According to r²SCAN, nickel at the Σ5 (310)[001] symmetric tilt grain boundary in fcc silver (solute on the most highly compressed Ag site, 1.07 nm² of boundary per solute atom) (remark: this method missed its lab check) has a segregation energy from a substitutional site in bulk Ag (negative if bound) of 0.00 eV.